DFT results

Crystal & Symmetry & Method & Result \\
\hline
pyrite-type MgTe2 & Pa-3 & hybrid DFT (HSE06) & calculated smallest valence-to-conduction band separation at the same k-point 1.83 eV \\
RbAg2AsS4 & I222 & hybrid DFT (HSE06) & formation energy per atom -0.46 eV/atom \\